Compound; Symmetry; Theory; net magnetization [μB per atom]
titanium orthosilicate; No. 141; r2SCAN+U; 0.0
KSi2; No. 164; r2SCAN; 0.0
KSr2Si2PN6; No. 14; PBEsol; 0.0
MgPd2Pb; No. 225; r2SCAN; 0.0
HfReO4(AsO4); No. 11; r2SCAN+rVV10; 0.0
rhombohedral Ba2BiTaO6; -; r2SCAN+rVV10; 0.0
NaLiSi10O21; No. 2; r2SCAN+rVV10; 0.0
Sr3Ca3CuNi4O15; No. 5; r2SCAN; 0.0